With PBEsol+SOC, we obtain for the (001) surface of MnSbTe (P21/c) (5.9 Å film) a calculated bandgap of 0.00 eV.